Crystal, Space group, System, Functional, Remark, Result
cadmoselite (CdSe), -, "ruthenium dopant on a cadmium site (Ru_Cd), using elemental reference phases for the atomic chemical potentials", rev-vdW-DF2 with HSE06 band edges, not checked against measurements, formation energy for EF in the middle of the band gap 2.98 eV; lowest-formation-energy charge state at midgap 1 e
"initially bare TiN(100), then modified (N replaced by 2 O: 1.4 per nm²)", -, "recoil ejection of TiO from the surface, kick along the outward normal to the group TiO as a whole, which has 4 Ti-N and 1 Ti-O bonds to the surface and whose Ti lies 1.65 Å below the highest atom, 0.71 nm² cell at 0 K", RPBE on r2SCAN geometries, not checked against measurements, ΔE for removal of neutral TiO to infinity (all atoms frozen) 6.37 eV
isolated neutral Ca–Br atom pair, -, "lowest state found, impact parameter b = 0, vs. Ecm", scalar-relativistic Hartree-Fock, not checked against measurements, classical turning point at 1000 eV 0.541 angstrom; classical turning point at 3000 eV 0.3717 angstrom
gas-phase dissociation Rh(dmae) → Rh + dmae, -, dmae: 2-dimethylaminoethoxo, ωB97M-V//ωB97X-D3(BJ), not checked against measurements; a ground state's spin is unsure; spin-contaminated; an atom's spin-orbit lowering may be too small, dissociation energy at 0 K 3.41 eV
C, "Fd-3m, #227", "C knock-on, E_PKA = 35.7 eV, one run, T = 0 K, 184 atoms, CN = 4 (C), initial velocity along [-1 0.19 0], 47° off the PKA→bonded neighbor vector, impact parameter b = 0.7 Å to C 3.5 Å ahead", PBEsol on r2SCAN geometries, not checked against measurements, maximum potential energy along the trajectory relative to the perfect crystal 27.41 eV
pristine (111) facet of Cu, -, "ordered monolayer of the thiol C6H6S (R-SH → RS* + ½ H2, R = phenyl)", rev-vdW-DF2, this kind of calculation missed its lab check; without the metal adatoms that real thiolates bind, "coverage Γ of lowest E per molecule (tested at 3.64, 4.55 and 5.21) 3.64 molecules/nm²"
Ir(111) with a quarter monolayer of O adsorbed at fcc hollows in a (2×2) pattern, -, "I atom (bonded to H, and to Ir of the surface; donating an H bond to O) of intact adsorbed HI, areal coverage of 0.98 per square nanometer", r2SCAN on r2SCAN+rVV10 geometries, "at best metastable, as a reacted form is lower", "atoms-in-molecules (AIM) charge on I in the ground state 0.29 e; Bader atomic charge q(I) in the core-hole final state, hole charge counted 0.43 e; extra electrons in the adsorbate's Bader volumes with the core hole relative to the ground state (overestimate of charge transfer) 0.69"
bixbyite In2O3, Ia-3, "interstitial N, charge 0, spin 1/2, about C1 symmetry, nucleus: O with 1 N at 1.34 Å and 2 In at 2.07 to 2.34 Å, part of the defect, 1.34 Å from the atom with the most spin", DD-PBE0 on HSE06 geometries, -, isotropic hyperfine interaction with the oxygen-17 nucleus -32.8 MHz; uniaxial hyperfine constant b of the oxygen-17 nucleus (A∥ = a + 2b) -62.3 MHz; oxygen-17 quadrupole coupling constant (QCC) -10.4 MHz; net unpaired spin inside the atomic Voronoi polyhedron 0.350 electrons
SiH3I* dissociation to SiH2I* + H* over the Ru/Si-terminated CsCl-type RuSi(110) slab, -, -, harmonic transition-state theory on optB88-vdW//rev-vdW-DF2, the same calculation in rev-vdW-DF2 missed its lab check on barriers; it probably has a faster way to split, "log10(k_rev/s⁻¹) at 300 °C, per site at unit coverages 8.8; reactive sticking coefficient at 300 °C (log10) 0.0"
gaseous AlHF⁺, -, "singlet, cation of: fluorohydridoaluminium", ωB97X-D3(BJ), -, Hirshfeld charge q(Al) 1.21 e; Hirshfeld charge q(H) 0.00 e; Hirshfeld charge q(F) -0.21 e
clean C54-TiSi2(001) slab, -, "surface Ti atom (bonded to 8 Si, and to N of the adsorbate; level with the adsorbate-free surface's top heavy atom) beside intact adsorbed NF3, areal coverage of 0.64 per square nanometer", r2SCAN+rVV10, "the thin slab distorts; the surface is metastable, as it has a lower form; at best metastable, as a reacted form is lower", minimum bond distance r_min(Ti–Si) 2.54 angstrom; largest bonded Ti–Si distance 2.89 angstrom; d(Ti–N_ads) 2.37 angstrom
β-Si3N4(0001) with 6.0 OH and 6.0 NH per nm², -, "ordered monolayer of the aminosilane C6H17NSi (O-H* + R-SiMe2(NMe2) → O-SiMe2R* + HNMe2, R = ethyl), 2 molecules per nm², 1 per cell", BEEF-vdW on rev-vdW-DF2 geometries, this kind of calculation missed its lab check; such changes were mostly too negative, coating-induced work function change Δφ from the vacuum level shift under flat-band conditions -1.11 eV
Si3N4-on-GaN heterostructure with (1-100) substrate orientation, -, N atom (bonded to 3 Si at 1.76 to 1.80 Å; 1.8 Å into the amorphous Si3N4 from the interface) in a stack, r2SCAN ΔSCF on HSE06 geometries, atoms' shifts narrowly missed their lab check; one small model of the interface; includes this model's interface dipole, ΔBE(N 1s) vs. the GaN interior mean -0.38 eV
clean (110) surface of molybdenum, -, "reaction Mo(NtBu)2(NMe2)2 → Mo(NtBu)2(NMe2)* + NMe2* (Mo(NtBu)2(NMe2)2 = bis(tert-butylimido)bis(dimethylamido)molybdenum) at a full inhibitor layer of trimethoxy(propyl)silane (bound by Si(nPr)(OMe)3 → SiC5H13O2* + CH2O* + ½ H2; 2.0 per nm²), 1.54 nm² surface unit cell", r2SCAN+rVV10, "the inhibitors move aside, over an unknown barrier", q_Bader of the reacting N atom at the transition state -1.13 e
gas-phase dissociation GaF3(NHMe2)⁺ (in loosely held pieces) → GaF2(NHMe2)⁺ + F, -, -, ωB97M-V//ωB97X-D3(BJ), not checked against measurements, dissociation energy D_0 2.90 eV
second intermediate in the aqueous cleavage of the Si-O bond of SiF3-OB(OH)2 (a cluster model of borosilicate glass) by F⁻, -, "3 further explicit waters, etchant at 1 mol/L, associative path; at this point: adduct", ωB97M-V/SMD//B3LYP-D4, -, WBI of the Si–O bond to the leaving group 0.55; IAO net charge q(Si) of the central atom 1.99 e; q_IAO(leaving O) -0.89 e
gas-phase reaction TaCl5 + SiH4 → TaHCl4 + SiH3Cl, -, -, transition-state theory on ωB97M(2)//PBE0-D3(BJ), not checked against measurements, log10 of the rate per molecule in s⁻¹ at a co-reactant partial pressure of 100 Pa and 200 °C -5.3; log10 of the rate per molecule in s⁻¹ at a co-reactant partial pressure of 100 Pa and 300 °C -3.8; log10 of the rate per molecule in s⁻¹ at a co-reactant partial pressure of 100 Pa and 400 °C -2.8
a 3-layer stack of WS2 in AbA BcB CaC stacking, -, "sites lettered from the bottom, anions in capitals, doped by two symmetric gates, carriers at 300 K, atoms held fixed, steps are vacuum above minus below, each extrapolated to the plane midway between the outermost atoms", rev-vdW-DF2, the same calculation in r2SCAN+rVV10 missed its lab check, potential step ΔV at 3×10¹³ cm⁻² hole doping -63.7 mV; potential step ΔV at 1×10¹³ cm⁻² hole doping -100.0 mV; potential step ΔV at 0.3×10¹³ cm⁻² hole doping -115.3 mV; electrostatic potential step without doping -122.2 mV; electrostatic potential step at ne = 0.3×10¹³ cm⁻² -108.5 mV; electrostatic potential step at ne = 1×10¹³ cm⁻² -81.4 mV
wurtzite GaN with Mg on 8.33% of the cation sites and Hf on 8.33% of the cation sites, -, "(0001) film at +2% biaxial strain, one quasi-random Ga40Mg4Hf4N48 cell, single domain", r2SCAN+rVV10, not checked against measurements, stiffness matrix element C11 295 GPa; stiffness matrix element C12 111 GPa; stiffness matrix element C13 99 GPa; stiffness matrix element C33 286 GPa; stiffness matrix element C44 92 GPa
orthorhombic Hf0.5Zr0.5O2(100) on amorphous SiO2, -, Si atom (bonded to 3 O at 1.62 to 1.71 Å and 1 Hf at 2.99 Å; 1.3 Å from the defect's centre; 0.4 Å into the amorphous SiO2 from the interface) at an O vacancy (charge 0; 0.3 Å into the orthorhombic Hf0.5Zr0.5O2 from the interface) in a stack, HSE06 ΔSCF, atoms' shifts narrowly missed their lab check; one small model of the interface; the alloy is an ordered stand-in; the frozen core made Si's shifts 12% too large in test molecules, Si 2p chemical shift relative to the same atom in the absence of the defect -1.23 eV
bare Rh(111), -, "reaction CoCp(CO)2 → Co(C5H5)(CO)* + CO* (dissociative adsorption), 0.99 nm² cell", r2SCAN+rVV10, r2SCAN+rVV10's magnetism here may be an artefact, "R(Co-C) in the transition-state geometry, bond broken 2.27 angstrom; lower bound on the TS imaginary frequency 147 cm-1"
gaseous GaMe2(OtBu)⁺, -, "doublet, cation of: (tert-butoxo)dimethylgallium", ωB97X-D3(BJ), -, central atom–ligand distance d(Ga–C) 1.928 angstrom; gallium–oxygen distance 1.995 angstrom; angle subtended at Ga by two C atoms 150 deg; smallest C–Ga–O bond angle 104 deg; largest ∠C–Ga–O 106 deg
a-InGaZnO4 (cooling rate 270 K/ps), -, "In atom (neighbours O at 2.08, 2.11, 2.14, 2.15 and 2.17 Å; nearest metal Zn at 2.84 Å; 5.93 Å from the defect) at an O vacancy holding one H (charge 0; as H on metal; the missing O was bonded to 2 In and 1 Ga; nearest metals Ga at 1.7 Å, In at 2.3 Å, In at 3.3 Å, Ga at 3.5 Å and Zn at 3.7 Å)", DFT (r2SCAN), not checked against measurements; a learned potential made the glass; this method's Ga and In couplings were 30 to 70% too small in two measured radicals; the isotropic part lacks core polarization; this form is never the stable one in HSE06, isotropic hyperfine constant A_iso of ¹¹⁵In 48.1 MHz; weakest principal hyperfine coupling to the indium-115 nucleus 47.3 MHz; principal value of A(¹¹⁵In) with the second-largest magnitude 48.0 MHz; strongest principal hyperfine coupling to the indium-115 nucleus 49.0 MHz
the gas-phase reaction Si(CH3)3(NHSi(CH3)3) + B(OH)(OSiH3)2 → Si(CH3)3(OB(OSiH3)2) + Si(CH3)3(NH2), -, second reactant: a molecular model of boron's hydroxyl; surface modeled: silica, r2SCAN-D4//ωB97X-D3(BJ), not checked against measurements, ΔHr(T = 298 K) -47.3 kJ mol⁻¹